[SbOF3(OH)2]²⁻ anion in water, singlet octahedral complex
functional: ωB97M-V/SMD//B3LYP-D4 with no outer waters
intrinsic atomic orbital charge on Sb: 2.44 e
mean intrinsic atomic orbital charge per F ligand: -0.68 e
intrinsic atomic orbital charge on the oxo ligand: -1.24 e
mean intrinsic atomic orbital charge per hydroxide ligand: -0.57 e
intrinsic atomic orbital charge on the most positive H: 0.393 e